crystal; symmetry; method; calculated DD-RSH-CAM band gap [eV]
orthorhombic BaY₂O₄; Pnma; DD-RSH-CAM; 6.15